Relaxed structures from a DFT study of interstitial Ni at the P core of the 30° Shockley partial in InP (F-43m)

They can include metastable forms and reference structures, such as a clean host or a free molecule. Learned potentials proposed many of the starting structures, and made any amorphous part.

The defect in the perfect supercell (In288NiP288, charge +1, net moment 1 μB), relaxed in r2SCAN:
577
Lattice="21.7031 -20.4618 0 21.7031 20.4618 0 0 0 16.707" pbc="T T T"
P 21.699 -17.9 0
In 24.11 -17.049 0
P 16.875 -14.492 0
P 24.105 -14.492 0
In 19.285 -13.638 0
In 26.514 -13.642 0.001
P 12.056 -11.084 0
P 19.285 -11.081 0
P 26.513 -11.084 0
In 14.466 -10.229 0
In 21.694 -10.228 0
In 28.92 -10.233 0
P 14.467 -7.671 0
P 21.696 -7.67 0
P 28.91 -7.675 0.004
In 9.649 -6.82 0
In 16.877 -6.818 0
In 24.105 -6.817 0.001
In 31.306 -6.811 0.015
P 9.647 -4.261 0
P 16.878 -4.259 0
P 24.109 -4.26 0
P 31.34 -4.258 0.002
P 38.596 -4.247 0.001
In 4.83 -3.408 0
In 12.058 -3.409 0
In 19.288 -3.405 0
In 26.519 -3.407 0.001
In 33.744 -3.395 0.016
P 4.821 -0.852 0
P 26.523 -0.851 0
P 12.057 -0.849 0
P 19.289 -0.846 -0.001
P 33.757 -0.845 0.004
P 40.996 -0.844 0
In 0.003 0.007 0
In 7.232 -0.003 0
In 14.467 0.002 -0.001
In 21.701 0.003 0
In 28.933 0.002 0.001
In 36.171 0.004 0.002
P 7.224 2.554 0
P 14.466 2.565 0
P 21.702 2.561 0
P 28.935 2.558 0
P 36.169 2.559 0
In 9.634 3.398 0.001
In 24.115 3.411 0
In 31.347 3.41 0.001
In 38.58 3.414 0
P 9.619 5.956 0.002
P 24.115 5.969 0
P 31.347 5.967 0
In 12.024 6.789 0.013
In 26.528 6.821 0
In 33.758 6.821 0
P 11.999 9.35 0.014
P 19.309 9.383 0.005
P 26.529 9.379 0.001
In 21.724 10.238 0.002
In 28.941 10.231 0.001
P 21.722 12.794 0.006
P 28.941 12.789 0.001
In 24.133 13.647 0.003
In 16.934 13.668 -0.001
P 24.121 16.203 0.001
In 19.311 17.065 0
In 14.402 10.117 0.081
In 20.493 -17.049 2.089
P 20.49 -14.492 2.089
P 27.717 -14.497 2.09
In 15.67 -13.639 2.088
In 22.9 -13.639 2.089
P 15.67 -11.082 2.088
P 22.899 -11.081 2.089
P 30.117 -11.091 2.092
In 10.852 -10.231 2.089
In 18.08 -10.228 2.088
In 25.308 -10.229 2.089
In 32.518 -10.241 2.112
P 10.852 -7.673 2.088
P 18.082 -7.67 2.088
P 25.308 -7.672 2.091
P 32.546 -7.685 2.077
In 34.959 -6.855 2.078
In 13.263 -6.819 2.088
In 20.491 -6.816 2.089
In 27.714 -6.818 2.096
P 6.031 -4.262 2.089
P 13.262 -4.261 2.088
P 20.493 -4.258 2.088
P 27.725 -4.261 2.09
P 34.978 -4.293 2.071
In 8.443 -3.411 2.089
In 15.673 -3.408 2.087
In 22.904 -3.407 2.089
In 30.133 -3.406 2.093
In 37.382 -3.408 2.091
P 8.439 -0.852 2.089
P 30.139 -0.851 2.09
P 37.376 -0.854 2.088
P 1.205 -0.85 2.089
P 15.672 -0.848 2.087
P 22.906 -0.849 2.089
In 3.617 0.001 2.089
In 10.849 -0.003 2.089
In 18.081 0.008 2.084
In 25.317 0.002 2.089
In 32.549 0.003 2.094
In 39.789 0.003 2.089
P 3.61 2.558 2.089
P 10.846 2.557 2.089
P 18.08 2.571 2.082
P 25.318 2.559 2.089
P 32.552 2.558 2.09
P 39.784 2.559 2.089
In 6.021 3.407 2.09
In 13.257 3.403 2.091
In 20.496 3.413 2.087
In 27.73 3.411 2.089
In 34.963 3.412 2.089
P 13.256 5.965 2.092
P 20.495 5.972 2.087
P 27.731 5.968 2.089
P 34.963 5.968 2.088
In 8.422 6.813 2.094
In 15.668 6.809 2.096
In 22.91 6.822 2.088
In 30.143 6.819 2.09
P 15.69 9.376 2.119
P 22.915 9.38 2.092
P 30.144 9.376 2.089
In 18.106 10.243 2.086
In 25.328 10.233 2.09
P 18.099 12.795 2.094
P 25.328 12.79 2.092
In 20.516 13.65 2.09
In 27.74 13.642 2.09
P 20.503 16.204 2.09
In 22.917 17.056 2.089
P 21.698 -17.902 4.177
In 24.109 -17.05 4.177
P 16.875 -14.493 4.177
P 24.104 -14.493 4.177
In 19.285 -13.639 4.177
In 26.514 -13.642 4.178
P 12.056 -11.085 4.177
P 19.285 -11.081 4.177
P 26.512 -11.084 4.178
In 14.466 -10.23 4.177
In 21.694 -10.227 4.177
In 28.918 -10.231 4.182
P 14.467 -7.672 4.176
P 21.696 -7.669 4.178
P 28.936 -7.674 4.176
In 9.649 -6.821 4.177
In 16.876 -6.818 4.176
In 24.105 -6.817 4.18
In 31.346 -6.821 4.178
P 9.646 -4.263 4.177
P 16.877 -4.259 4.176
P 24.11 -4.26 4.178
P 31.35 -4.267 4.174
P 38.586 -4.261 4.177
In 4.826 -3.409 4.177
In 12.057 -3.411 4.177
In 19.287 -3.404 4.175
In 26.52 -3.407 4.179
In 33.765 -3.428 4.169
P 4.821 -0.852 4.177
P 12.055 -0.853 4.177
P 26.523 -0.851 4.178
P 33.764 -0.869 4.172
P 40.993 -0.85 4.177
P 19.286 -0.845 4.173
In 0 0.003 4.177
In 7.232 -0.002 4.177
In 14.466 -0.002 4.177
In 21.699 0.003 4.176
In 28.933 0.001 4.179
In 36.17 0 4.177
P 7.228 2.557 4.177
P 14.466 2.557 4.177
P 21.699 2.562 4.176
P 28.935 2.557 4.178
P 36.168 2.556 4.177
In 9.639 3.405 4.178
In 16.877 3.407 4.177
In 24.112 3.412 4.176
In 31.347 3.407 4.181
In 38.579 3.412 4.177
P 9.636 5.965 4.178
P 16.88 5.967 4.179
P 24.112 5.969 4.176
P 31.347 5.964 4.178
In 12.045 6.813 4.181
In 19.293 6.822 4.176
In 26.526 6.821 4.177
In 33.758 6.82 4.177
P 12.049 9.373 4.181
P 19.293 9.381 4.178
P 26.529 9.378 4.178
In 14.456 10.228 4.195
In 21.709 10.234 4.178
In 28.941 10.23 4.177
P 14.475 12.783 4.17
P 21.709 12.79 4.179
P 28.941 12.788 4.178
In 16.887 13.648 4.178
In 24.122 13.644 4.178
P 24.117 16.201 4.178
In 19.297 17.057 4.177
In 20.493 -17.049 6.265
P 20.489 -14.492 6.265
P 27.722 -14.495 6.265
In 15.67 -13.64 6.265
In 22.899 -13.639 6.265
P 15.67 -11.083 6.265
P 22.898 -11.081 6.265
P 30.132 -11.086 6.265
In 10.852 -10.232 6.265
In 18.08 -10.228 6.265
In 25.306 -10.228 6.265
In 32.54 -10.234 6.265
P 10.853 -7.674 6.265
P 18.08 -7.67 6.265
P 25.317 -7.67 6.265
P 32.555 -7.677 6.265
In 13.263 -6.82 6.265
In 20.489 -6.815 6.265
In 27.729 -6.818 6.265
In 34.964 -6.82 6.264
P 6.03 -4.263 6.265
P 13.262 -4.262 6.265
P 20.491 -4.256 6.265
P 27.732 -4.262 6.265
P 34.971 -4.268 6.265
In 8.441 -3.411 6.265
In 15.672 -3.41 6.265
In 22.902 -3.406 6.265
In 30.143 -3.412 6.265
In 37.38 -3.406 6.265
P 1.204 -0.851 6.265
P 8.438 -0.853 6.265
P 15.672 -0.851 6.265
P 30.143 -0.857 6.265
P 37.377 -0.852 6.265
P 22.904 -0.848 6.265
In 3.616 0.001 6.265
In 10.849 -0.003 6.265
In 18.083 0.001 6.265
In 25.315 0.003 6.265
In 32.558 -0.016 6.265
In 39.788 0.004 6.265
P 32.555 2.544 6.265
P 3.611 2.558 6.265
P 10.847 2.556 6.265
P 18.084 2.56 6.265
P 25.316 2.56 6.265
P 39.785 2.559 6.265
In 6.022 3.409 6.265
In 13.257 3.404 6.265
In 20.495 3.412 6.265
In 27.729 3.411 6.265
In 34.963 3.409 6.265
P 13.258 5.964 6.265
P 20.495 5.971 6.265
P 27.73 5.968 6.265
P 34.962 5.965 6.265
In 8.428 6.818 6.265
In 15.668 6.814 6.265
In 22.91 6.822 6.265
In 30.142 6.82 6.265
P 15.678 9.372 6.265
P 22.91 9.379 6.265
P 30.144 9.377 6.265
In 18.089 10.235 6.265
In 25.324 10.232 6.265
P 18.088 12.791 6.265
P 25.324 12.789 6.265
In 20.503 13.646 6.265
In 27.737 13.642 6.265
P 20.499 16.201 6.265
In 22.913 17.055 6.265
In 28.918 -10.231 8.348
In 31.347 3.407 8.35
In 12.045 6.813 8.349
P 12.049 9.373 8.35
In 14.456 10.228 8.336
P 21.698 -17.902 8.353
In 24.108 -17.05 8.353
P 16.875 -14.494 8.354
P 24.104 -14.493 8.353
In 19.285 -13.639 8.353
In 26.514 -13.642 8.351
P 12.056 -11.085 8.353
P 19.285 -11.081 8.354
P 26.512 -11.084 8.352
In 14.466 -10.23 8.353
In 21.694 -10.227 8.353
P 14.467 -7.672 8.354
P 21.696 -7.669 8.352
P 28.936 -7.674 8.354
In 9.649 -6.821 8.353
In 16.877 -6.818 8.354
In 24.105 -6.817 8.35
In 31.346 -6.821 8.352
P 9.646 -4.263 8.353
P 16.877 -4.259 8.354
P 24.11 -4.26 8.352
P 31.35 -4.267 8.357
P 38.586 -4.261 8.353
In 4.826 -3.409 8.353
In 12.057 -3.411 8.353
In 19.287 -3.405 8.355
In 26.52 -3.407 8.351
In 33.766 -3.429 8.362
P 4.821 -0.852 8.353
P 12.055 -0.853 8.353
P 26.523 -0.851 8.352
P 33.764 -0.87 8.359
P 40.993 -0.85 8.353
P 19.287 -0.845 8.356
In 0 0.003 8.353
In 7.232 -0.002 8.353
In 14.466 -0.002 8.353
In 21.699 0.003 8.354
In 28.933 0.001 8.351
In 36.17 0 8.353
P 7.228 2.557 8.353
P 14.466 2.557 8.352
P 21.699 2.562 8.354
P 28.935 2.557 8.352
P 36.169 2.555 8.354
In 9.639 3.405 8.352
In 16.877 3.407 8.353
In 24.112 3.412 8.354
In 38.579 3.412 8.353
P 9.636 5.965 8.352
P 16.88 5.968 8.351
P 24.113 5.969 8.354
P 31.347 5.964 8.352
In 19.293 6.822 8.354
In 26.526 6.821 8.353
In 33.758 6.82 8.353
P 19.293 9.381 8.353
P 26.529 9.378 8.352
In 21.709 10.234 8.353
In 28.941 10.23 8.353
P 14.475 12.782 8.359
P 21.708 12.79 8.351
P 28.941 12.788 8.352
In 16.887 13.648 8.352
In 24.122 13.644 8.352
P 24.117 16.201 8.353
In 19.297 17.057 8.353
In 20.492 -17.049 10.441
P 20.49 -14.492 10.441
P 27.717 -14.497 10.44
In 15.67 -13.639 10.442
In 22.9 -13.639 10.441
P 15.67 -11.082 10.442
P 22.899 -11.082 10.441
P 30.117 -11.091 10.438
In 10.852 -10.231 10.441
In 18.08 -10.228 10.442
In 25.308 -10.229 10.441
In 32.518 -10.242 10.419
P 10.852 -7.673 10.442
P 18.082 -7.67 10.442
P 25.308 -7.672 10.439
In 34.958 -6.857 10.45
In 13.263 -6.819 10.442
In 20.491 -6.816 10.441
In 27.714 -6.818 10.434
P 6.031 -4.262 10.441
P 13.262 -4.261 10.442
P 20.493 -4.258 10.442
P 27.725 -4.261 10.44
In 8.443 -3.411 10.441
In 15.673 -3.408 10.442
In 22.904 -3.407 10.441
In 30.133 -3.406 10.437
In 37.382 -3.408 10.44
P 8.439 -0.852 10.441
P 30.139 -0.851 10.44
P 37.376 -0.854 10.442
P 1.205 -0.85 10.441
P 15.672 -0.848 10.443
P 22.906 -0.849 10.441
In 3.617 0.001 10.441
In 10.849 -0.003 10.441
In 18.081 0.008 10.445
In 25.317 0.002 10.441
In 32.55 0.003 10.436
In 39.788 0.003 10.441
P 3.61 2.558 10.441
P 10.846 2.557 10.441
P 18.08 2.57 10.448
P 25.318 2.559 10.441
P 32.552 2.557 10.44
P 39.784 2.559 10.442
In 6.021 3.407 10.44
In 13.257 3.404 10.439
In 20.496 3.413 10.443
In 27.73 3.411 10.441
In 34.963 3.411 10.441
P 13.256 5.965 10.438
P 20.495 5.972 10.443
P 27.731 5.968 10.441
P 34.963 5.968 10.442
In 8.422 6.813 10.436
In 15.668 6.809 10.433
In 22.911 6.822 10.442
In 30.143 6.819 10.441
P 15.69 9.377 10.413
P 22.915 9.38 10.438
P 30.144 9.376 10.441
In 18.106 10.243 10.444
In 25.328 10.233 10.44
P 18.098 12.795 10.437
P 25.328 12.79 10.438
In 20.515 13.65 10.44
In 27.74 13.642 10.44
P 20.503 16.204 10.44
In 22.917 17.056 10.441
P 32.545 -7.686 10.453
P 34.978 -4.295 10.461
P 21.699 -17.9 12.53
In 24.11 -17.049 12.53
P 16.875 -14.492 12.53
P 24.105 -14.492 12.53
In 19.285 -13.638 12.53
In 26.514 -13.642 12.529
P 12.056 -11.084 12.53
P 19.285 -11.081 12.53
P 26.513 -11.084 12.53
In 14.466 -10.229 12.53
In 21.694 -10.228 12.53
In 28.92 -10.233 12.53
P 14.467 -7.671 12.53
P 21.696 -7.67 12.53
P 28.91 -7.676 12.525
In 9.649 -6.82 12.53
In 16.877 -6.818 12.53
In 24.105 -6.817 12.529
In 31.306 -6.811 12.515
P 9.647 -4.261 12.53
P 16.878 -4.259 12.53
P 24.109 -4.26 12.53
P 31.34 -4.259 12.528
P 38.596 -4.247 12.53
In 4.829 -3.408 12.53
In 12.058 -3.409 12.53
In 19.288 -3.405 12.53
In 26.519 -3.407 12.529
In 33.745 -3.396 12.515
P 4.822 -0.852 12.53
P 26.523 -0.851 12.53
P 12.057 -0.849 12.53
P 19.289 -0.846 12.531
P 33.757 -0.846 12.526
P 40.996 -0.844 12.53
In 0.003 0.007 12.53
In 7.232 -0.003 12.53
In 14.467 0.002 12.53
In 21.701 0.003 12.53
In 28.933 0.002 12.529
In 36.171 0.004 12.528
P 7.224 2.554 12.53
P 14.466 2.565 12.53
P 21.702 2.561 12.53
P 28.935 2.558 12.53
P 36.169 2.559 12.53
In 9.634 3.398 12.529
In 16.874 3.423 12.536
In 24.115 3.411 12.53
In 31.347 3.41 12.529
In 38.58 3.414 12.53
P 9.619 5.957 12.528
P 16.873 5.997 12.537
P 24.115 5.969 12.53
P 31.347 5.967 12.53
In 12.024 6.79 12.516
In 19.298 6.825 12.532
In 26.528 6.821 12.53
In 33.758 6.821 12.53
P 12 9.351 12.517
P 19.308 9.383 12.525
P 26.529 9.379 12.529
In 14.402 10.124 12.45
In 21.724 10.238 12.528
In 28.942 10.231 12.529
P 21.722 12.794 12.524
P 28.941 12.789 12.529
In 24.133 13.647 12.527
In 16.933 13.668 12.532
P 24.121 16.203 12.529
In 19.31 17.065 12.53
P 14.514 12.778 12.611
In 20.494 -17.047 14.618
P 20.49 -14.491 14.619
P 27.719 -14.493 14.618
In 15.67 -13.639 14.618
In 22.9 -13.639 14.618
P 15.671 -11.082 14.619
P 22.899 -11.081 14.618
P 30.133 -11.083 14.619
In 10.852 -10.23 14.619
In 18.081 -10.228 14.618
In 25.307 -10.23 14.618
In 32.542 -10.23 14.619
P 10.852 -7.672 14.619
P 18.082 -7.67 14.618
P 25.307 -7.672 14.618
P 32.484 -7.673 14.618
In 13.263 -6.819 14.618
In 20.491 -6.816 14.618
In 27.713 -6.816 14.618
In 34.821 -6.72 14.614
P 6.032 -4.261 14.619
P 13.263 -4.26 14.618
P 20.493 -4.258 14.618
P 27.724 -4.261 14.619
P 34.963 -4.207 14.62
In 8.444 -3.41 14.618
In 15.673 -3.407 14.618
In 22.904 -3.407 14.618
In 30.131 -3.405 14.619
In 37.399 -3.398 14.619
P 8.44 -0.851 14.618
P 30.139 -0.85 14.619
P 1.208 -0.844 14.619
P 15.673 -0.847 14.618
P 22.906 -0.849 14.618
P 37.377 -0.847 14.619
In 3.62 0.005 14.618
In 10.851 -0.001 14.618
In 18.082 0.006 14.618
In 25.317 0.002 14.618
In 32.549 0.002 14.619
In 39.791 0.007 14.619
P 3.612 2.561 14.618
P 10.847 2.56 14.618
P 18.083 2.569 14.618
P 25.319 2.559 14.618
P 32.552 2.557 14.619
P 39.785 2.562 14.619
In 6.022 3.41 14.618
In 13.258 3.407 14.618
In 20.499 3.412 14.618
In 27.73 3.411 14.618
In 34.963 3.412 14.619
P 13.234 5.978 14.618
P 20.5 5.972 14.618
P 27.731 5.968 14.619
P 34.963 5.968 14.619
In 8.423 6.819 14.618
In 15.636 6.819 14.616
In 22.915 6.823 14.618
In 30.143 6.821 14.619
P 22.917 9.381 14.619
P 30.144 9.378 14.619
P 15.691 9.46 14.619
In 25.33 10.234 14.618
In 18.143 10.252 14.619
Ni 14.875 11.681 14.627
P 18.134 12.808 14.618
P 25.328 12.791 14.619
In 27.74 13.643 14.618
In 20.547 13.66 14.618
P 20.513 16.213 14.619
In 22.925 17.063 14.619
P 14.515 12.778 16.626
In 16.873 3.425 16.7
P 16.872 5.999 16.698
In 19.298 6.825 16.704
